Computed values

At the DFT-r2SCAN level, a substitutional yttrium impurity at the zirconium site (Y_Zr) in Al₃PdZr₂ (R-3m) (1 out of 8) shows a substitution energy of 0.30 eV.

At the DFT-HSE06 level, a substitutional silver impurity at the zinc site (Ag_Zn) in kesterite Cu₂GeTe₄Zn (1 out of 5) (remark: doubtful: it includes the strain energy of another functional's geometry) shows a substitution energy of 1.19 eV.